Simulation summary

Within LAK ΔSCF on r2SCAN geometries, amorphous indium-zinc oxide (1:2 In:Zn) (defect-free quenched configuration #6) (remark: such values missed their lab check; a learned potential made the glass) is found to have a change in the site-averaged binding-energy spacing ΔE$_{B}$(O 1s − In 3d) on going from crystalline In$_{2}$O$_{3}$ to the sample of -0.06 eV and a change in the site-averaged binding-energy spacing ΔE$_{B}$(O 1s − Zn 2p) on going from crystalline ZnO to the sample of -0.51 eV.
Within LAK ΔSCF on r2SCAN geometries, amorphous In-Ga-Zn oxide (In:Ga:Zn = 2:3:1) (defect-free, quenched sample 6) (remark: such values missed their lab check; a learned potential made the glass) is found to have a change in the site-averaged binding-energy spacing ΔE$_{B}$(O 1s − In 3d) on going from crystalline In$_{2}$O$_{3}$ to the sample of 0.24 eV, a shift of the average ΔBE (O 1s − Ga 2p) from its value in crystalline β-Ga$_{2}$O$_{3}$ of -0.25 eV and a change in the site-averaged binding-energy spacing ΔE$_{B}$(O 1s − Zn 2p) on going from crystalline ZnO to the sample of -0.32 eV.